We ran DFT-HSE06 on the (010) ordered GaP0.75Sb0.25 surface (space group Cm) (t_film = 4.0 Å) and found that its computed energy band gap is 2.36 eV.

When MnAl2Ga (space group P42/mnm) is calculated with DFT-r2SCAN (remark: doubtful: it includes the strain energy of another functional's geometry), the MnGa3–MnAl3 mixing energy (P42/mnm endmembers as reference) is -18.82 meV/atom.

We ran MS-PBEl on the (010) B19′ TiPd surface (t_film = 9.0 Å) and found that its WF is 4.08 eV.

When a Fe_Zn center in Cu2 Se4 Si1 Zn1 (space group Pmn21) (1 out of 4) is calculated with DFT (LDA), the net spin magnetisation per cell is 4 Bohr magnetons and the highest spin magnetic moment among all atomic sites is 3.015 Bohr magnetons.

We ran r2SCAN+D3(BJ)-ATM on a neutral He interstitial in Ti3WAl2 (space group P4/mmm) (24-atom cell) and found that its electronic density of states near the Fermi level (within about 0.4 eV) is 0.643 states/eV per atom.

When a V_O⁰ center (3-fold site) in In2 O6 Ti1 Zn1 (space group R3) (40-atom host supercell) is calculated with DFT-HSE06, the computed largest gap near EF is 2.606 eV and the computed HOMO-LUMO gap is 2.606 eV.

We ran DFT-PBEsol on a V_Mg⁰ center in Ga2 Mg1 Y2 (space group P4/mbm) (30-atom supercell, referenced to the pure elements) and found that its defect formation enthalpy ΔHf is 2.11 eV.

When a (110) film of MgScAu2 (about 9 Å thick, with Ag for the outermost Au) is calculated with DFT-PBEsol, the mean nearest-neighbour (NN) spacing is 2.806 Å, the distance between the outermost atomic planes is 7.048 Å and the shortest interatomic distance between a substituted site and the remainder of the film is 2.830 Å.